At the ωB97X-D3(BJ) level, gaseous VS2⁺ (triplet, rearranged, cation of: vanadium disulfide) shows a shortest d(V–S) of 2.265 Å and an angle between two V–S bonds of 52 deg.